## rhombohedral Ba4Mn3SnO12 [R-3m]
r2SCAN+U results
maximum local moment m_max: 2.59 Bohr magnetons
μ_0M_s: 0.00 T
lowest energy among non-FM spin configurations, referenced to FM: -27 meV per magnetic atom